{"formula": "InSc₄Y₃N₈", "sg": "Pmmm", "case": "neutral Y vacancy (V(Y)) (site 2 of 3), calculated in a cell of 32 atoms", "xc": "PBE", "remark": "doubtful: the moment doesn't fit the electron count, so bands are partly filled on this k-mesh", "total spin magnetic moment of the cell [μ_B]": 0.564, "maximum site-projected spin moment [μ_B]": 0.113}